Calculated properties

Q: What does DFT-r2SCAN give for hexagonal Yb2Sn (space group P6_3/mmc) (remark: without LO-TO splitting)?
A: The highest optical phonon frequency at Γ is 138 cm⁻¹.

Task: estimate the DFT-r2SCAN result for monoclinic PtP2O7 (space group P2_1/c) (remark: without LO-TO splitting).
Answer: highest optical phonon frequency at Γ 1202 cm⁻¹

Q: What does DFT-r2SCAN give for Cu3MnSe4 (space group P-43m) (remark: without LO-TO splitting)?
A: The highest optical phonon frequency at Γ is 282 cm⁻¹.

Q: What does PBEsol+U give for pyrochlore Lu2V2O7 (space group Fd-3m) (remark: without LO-TO splitting)?
A: The highest optical phonon frequency at Γ is 755 cm⁻¹.

Q: What does DFT-r2SCAN give for monoclinic Ca2Pd(PO4)2 (space group C2/m) (remark: without LO-TO splitting)?
A: The highest optical phonon frequency at Γ is 1144 cm⁻¹.

Q: What does DFT-r2SCAN give for monoclinic GeSi2O6 (space group C2/c) (remark: without LO-TO splitting)?
A: The highest optical phonon frequency at Γ is 1160 cm⁻¹.

Q: What does DFT-r2SCAN give for triclinic ordered Ba0.5Ca0.5O2 (space group P-1) (remark: without LO-TO splitting)?
A: The highest optical phonon frequency at Γ is 930 cm⁻¹.

Task: estimate the r²SCAN+rVV10 result for triclinic NbP2S6 (space group P1) (remark: without LO-TO splitting).
Answer: highest optical phonon frequency at Γ 587 cm⁻¹

Q: What does DFT-r2SCAN give for MgZnS2 (space group Pmn21) (remark: without LO-TO splitting)?
A: The highest optical phonon frequency at Γ is 353 cm⁻¹.

Task: estimate the DFT-r2SCAN result for orthorhombic Nd3InS6 (space group Pnnm) (remark: without LO-TO splitting).
Answer: highest optical phonon frequency at Γ 384 cm⁻¹

Q: What does r²SCAN+rVV10 give for orthorhombic Cu3NbTe2Se2 (space group Cmm2) (remark: without LO-TO splitting)?
A: The highest optical phonon frequency at Γ is 309 cm⁻¹.

Q: What does r²SCAN+rVV10 give for monoclinic (C6H8N4)I2 (space group C2/m) (remark: without LO-TO splitting)?
A: The highest optical phonon frequency at Γ is 3338 cm⁻¹.

Q: What does DFT-r2SCAN give for tetragonal NdZnAsO (space group P4/nmm) (remark: without LO-TO splitting)?
A: The highest optical phonon frequency at Γ is 482 cm⁻¹.

Q: What does DFT-r2SCAN give for O3-NaVS2 (remark: without LO-TO splitting)?
A: The highest optical phonon frequency at Γ is 347 cm⁻¹.

Task: estimate the r²SCAN+U result for CaVO3 (space group P-1) (remark: has imaginary modes; without LO-TO splitting).
Answer: highest optical phonon frequency at Γ 774 cm⁻¹

Task: estimate the r²SCAN+U result for trigonal Zn2Mn2Nb2O9 (space group P-3c1) (remark: without LO-TO splitting).
Answer: highest optical phonon frequency at Γ 784 cm⁻¹

Task: estimate the DFT-r2SCAN result for pseudobrookite-type Sc2TiO5 (remark: without LO-TO splitting).
Answer: highest optical phonon frequency at Γ 780 cm⁻¹

Q: What does r²SCAN+U give for Mn5VO8 (space group C2/m) (remark: has imaginary modes; without LO-TO splitting)?
A: The highest optical phonon frequency at Γ is 833 cm⁻¹.

Q: What does r²SCAN+rVV10 give for monoclinic ordered Ba0.25Sr0.5Ca0.25Se (space group P2/m) (remark: without LO-TO splitting)?
A: The highest optical phonon frequency at Γ is 190 cm⁻¹.

Task: estimate the r²SCAN+rVV10 result for monoclinic LaSbS3 (space group P2_1/c) (remark: without LO-TO splitting).
Answer: highest optical phonon frequency at Γ 364 cm⁻¹

Task: estimate the DFT-r2SCAN result for tetragonal La3CrN5 (space group I4/mcm) (remark: has imaginary modes; without LO-TO splitting).
Answer: highest optical phonon frequency at Γ 890 cm⁻¹

Q: What does r²SCAN+U give for tetragonal CaCoF4 (space group I4_1/a) (remark: without LO-TO splitting)?
A: The highest optical phonon frequency at Γ is 458 cm⁻¹.

Task: estimate the r²SCAN+U result for trigonal Sr3Fe2TeO9 (space group P-3m1) (remark: without LO-TO splitting).
Answer: highest optical phonon frequency at Γ 786 cm⁻¹

Q: What does DFT-r2SCAN give for monoclinic TeOF2 (space group P2_1) (remark: without LO-TO splitting)?
A: The highest optical phonon frequency at Γ is 807 cm⁻¹.

Q: What does r²SCAN+rVV10 give for triclinic ZnGaAlTe3Se (space group P1) (remark: without LO-TO splitting)?
A: The highest optical phonon frequency at Γ is 342 cm⁻¹.

Q: What does DFT-r2SCAN give for CaCu3O4 (space group Pm-3n) (remark: without LO-TO splitting)?
A: The highest optical phonon frequency at Γ is 541 cm⁻¹.

Q: What does r²SCAN+U give for orthorhombic NaMnAsO4 (space group Pnma) (remark: without LO-TO splitting)?
A: The highest optical phonon frequency at Γ is 874 cm⁻¹.

Q: What does DFT-r2SCAN give for GaSnO(BO3) (space group Pnma) (remark: without LO-TO splitting)?
A: The highest optical phonon frequency at Γ is 1347 cm⁻¹.

Q: What does DFT-r2SCAN give for hexagonal Sc2Co3Si (space group P6_3/mmc) (remark: without LO-TO splitting)?
A: The highest optical phonon frequency at Γ is 361 cm⁻¹.

Q: What does DFT-r2SCAN give for orthorhombic Ti2Se (space group Pnma) (remark: without LO-TO splitting)?
A: The highest optical phonon frequency at Γ is 327 cm⁻¹.

Q: What does DFT-r2SCAN give for hexagonal Ag2Mo3OSe6 (space group P-62m) (remark: has imaginary modes; without LO-TO splitting)?
A: The highest optical phonon frequency at Γ is 313 cm⁻¹.

Q: What does DFT-r2SCAN give for monoclinic La2SiO5 (remark: without LO-TO splitting)?
A: The highest optical phonon frequency at Γ is 995 cm⁻¹.